Computed values

TiW3O8 (space group Pm), temperature: 300, grain: 50 | r2SCAN+U | phonon thermal conductivity κph in the direction where it is highest, from the Boltzmann equation with r2SCAN+U at 300 K: 9.90 W/m·K | orientation-averaged κph at 300 K with all elements monoisotopic (Boltzmann transport, r2SCAN with a Hubbard U correction): 8.81 W/m·K | 4-phonon to total scattering rate ratio τ_4ph⁻¹/τ_tot⁻¹ for heat-carrying modes (phonon BTE, r2SCAN+U, 300 K): 4.3 % | MFP above which phonons contribute half of κL at 300 K from the Boltzmann transport equation with r²SCAN+U: 104.6 nm | κL along a at 300 K (BTE, r2SCAN+U): 9.90 W/m·K | lattice thermal conductivity along the b axis at 300 K (BTE, r2SCAN+U): 9.44 W/m·K
delafossite CuScO2 (space group R-3m), temperature: 300 | r2SCAN+U | phonon thermal conductivity κph in the direction where it is highest, from the Boltzmann equation with r2SCAN+U at 300 K: 32.49 W/m·K | orientation-averaged κph at 300 K with all elements monoisotopic (Boltzmann transport, r2SCAN with a Hubbard U correction): 25.15 W/m·K | 4-phonon to total scattering rate ratio τ_4ph⁻¹/τ_tot⁻¹ for heat-carrying modes (phonon BTE, r2SCAN+U, 300 K): 17.6 % | MFP above which phonons contribute half of κL at 300 K from the Boltzmann transport equation with r²SCAN+U: 73.4 nm | κL along a at 300 K (BTE, r2SCAN+U): 20.67 W/m·K | lattice thermal conductivity along the b axis at 300 K (BTE, r2SCAN+U): 20.67 W/m·K
CrGaTeO6 (space group #102), temperature: 300 | r2SCAN+U (remark: without scattering by spins) | phonon thermal conductivity κph in the direction where it is highest, from the Boltzmann equation with r2SCAN+U at 300 K: 29.94 W/m·K | orientation-averaged κph at 300 K with all elements monoisotopic (Boltzmann transport, r2SCAN with a Hubbard U correction): 28.30 W/m·K | κL along a at 300 K (BTE, r2SCAN+U): 26.42 W/m·K | lattice thermal conductivity along the b axis at 300 K (BTE, r2SCAN+U): 26.42 W/m·K | c-axis lattice thermal conductivity at 300 K from the Boltzmann transport equation with r2SCAN+U: 29.94 W/m·K
Zr2TiCl6 (space group P63/m), temperature: 300, grain: 20 | r2SCAN+U+rVV10 (remark: without scattering by spins) | phonon thermal conductivity κph in the direction where it is highest, from the Boltzmann equation with r2SCAN+U at 300 K: 16.35 W/m·K | orientation-averaged κph at 300 K with all elements monoisotopic (Boltzmann transport, r2SCAN with a Hubbard U correction): 11.72 W/m·K | κL along a at 300 K (BTE, r2SCAN+U): 16.35 W/m·K | lattice thermal conductivity along the b axis at 300 K (BTE, r2SCAN+U): 16.35 W/m·K | c-axis lattice thermal conductivity at 300 K from the Boltzmann transport equation with r2SCAN+U: 1.32 W/m·K
NpRb2O4 (space group #139), temperature: 300 | r2SCAN+U (remark: without scattering by spins) | phonon thermal conductivity κph in the direction where it is highest, from the Boltzmann equation with r2SCAN+U at 300 K: 5.38 W/m·K | orientation-averaged κph at 300 K with all elements monoisotopic (Boltzmann transport, r2SCAN with a Hubbard U correction): 4.22 W/m·K | κL along a at 300 K (BTE, r2SCAN+U): 5.38 W/m·K | lattice thermal conductivity along the b axis at 300 K (BTE, r2SCAN+U): 5.38 W/m·K | c-axis lattice thermal conductivity at 300 K from the Boltzmann transport equation with r2SCAN+U: 1.85 W/m·K
V2CaO5 (space group #59), temperature: 300 | r2SCAN+U (remark: without scattering by spins) | phonon thermal conductivity κph in the direction where it is highest, from the Boltzmann equation with r2SCAN+U at 300 K: 8.17 W/m·K | orientation-averaged κph at 300 K with all elements monoisotopic (Boltzmann transport, r2SCAN with a Hubbard U correction): 6.36 W/m·K | κL along a at 300 K (BTE, r2SCAN+U): 6.54 W/m·K | lattice thermal conductivity along the b axis at 300 K (BTE, r2SCAN+U): 8.17 W/m·K | c-axis lattice thermal conductivity at 300 K from the Boltzmann transport equation with r2SCAN+U: 4.27 W/m·K
GaMoO3 (space group P63/mmc), temperature: 300 | r2SCAN+U (remark: without scattering by spins) | phonon thermal conductivity κph in the direction where it is highest, from the Boltzmann equation with r2SCAN+U at 300 K: 55.21 W/m·K | orientation-averaged κph at 300 K with all elements monoisotopic (Boltzmann transport, r2SCAN with a Hubbard U correction): 53.99 W/m·K | κL along a at 300 K (BTE, r2SCAN+U): 55.21 W/m·K | lattice thermal conductivity along the b axis at 300 K (BTE, r2SCAN+U): 55.21 W/m·K | c-axis lattice thermal conductivity at 300 K from the Boltzmann transport equation with r2SCAN+U: 43.96 W/m·K
Ti2NaBrCl8 (space group #4) | r2SCAN+U+rVV10 | phonon thermal conductivity κph in the direction where it is highest, from the Boltzmann equation with r2SCAN+U at 300 K: 0.67 W/m·K
2H-AlCuO2, temperature: 300, grain: 20 | r2SCAN+U | phonon thermal conductivity κph in the direction where it is highest, from the Boltzmann equation with r2SCAN+U at 300 K: 81.46 W/m·K | orientation-averaged κph at 300 K with all elements monoisotopic (Boltzmann transport, r2SCAN with a Hubbard U correction): 64.97 W/m·K | 4-phonon to total scattering rate ratio τ_4ph⁻¹/τ_tot⁻¹ for heat-carrying modes (phonon BTE, r2SCAN+U, 300 K): 6.9 % | MFP above which phonons contribute half of κL at 300 K from the Boltzmann transport equation with r²SCAN+U: 76.9 nm | κL along a at 300 K (BTE, r2SCAN+U): 55.01 W/m·K | lattice thermal conductivity along the b axis at 300 K (BTE, r2SCAN+U): 55.01 W/m·K; vs expt.: AlCuO2 (delafossite, R-3m): thermal conductivity 3.5 W/(m K) (298 K, bulk material)
PtCuO2 (space group #53), temperature: 300 | r2SCAN+U (remark: without scattering by spins) | phonon thermal conductivity κph in the direction where it is highest, from the Boltzmann equation with r2SCAN+U at 300 K: 57.60 W/m·K | orientation-averaged κph at 300 K with all elements monoisotopic (Boltzmann transport, r2SCAN with a Hubbard U correction): 52.71 W/m·K | κL along a at 300 K (BTE, r2SCAN+U): 57.60 W/m·K | lattice thermal conductivity along the b axis at 300 K (BTE, r2SCAN+U): 42.18 W/m·K | c-axis lattice thermal conductivity at 300 K from the Boltzmann transport equation with r2SCAN+U: 54.89 W/m·K
VMg3O4 (space group #65), temperature: 300, grain: 20 | r2SCAN+U (remark: without scattering by spins) | phonon thermal conductivity κph in the direction where it is highest, from the Boltzmann equation with r2SCAN+U at 300 K: 34.78 W/m·K | orientation-averaged κph at 300 K with all elements monoisotopic (Boltzmann transport, r2SCAN with a Hubbard U correction): 32.85 W/m·K | κL along a at 300 K (BTE, r2SCAN+U): 27.56 W/m·K | lattice thermal conductivity along the b axis at 300 K (BTE, r2SCAN+U): 30.75 W/m·K | c-axis lattice thermal conductivity at 300 K from the Boltzmann transport equation with r2SCAN+U: 34.78 W/m·K
NiMg7O8 (space group #166), temperature: 300 | r2SCAN+U (remark: without scattering by spins) | phonon thermal conductivity κph in the direction where it is highest, from the Boltzmann equation with r2SCAN+U at 300 K: 30.22 W/m·K | orientation-averaged κph at 300 K with all elements monoisotopic (Boltzmann transport, r2SCAN with a Hubbard U correction): 27.91 W/m·K | κL along a at 300 K (BTE, r2SCAN+U): 30.22 W/m·K | lattice thermal conductivity along the b axis at 300 K (BTE, r2SCAN+U): 30.22 W/m·K | c-axis lattice thermal conductivity at 300 K from the Boltzmann transport equation with r2SCAN+U: 16.39 W/m·K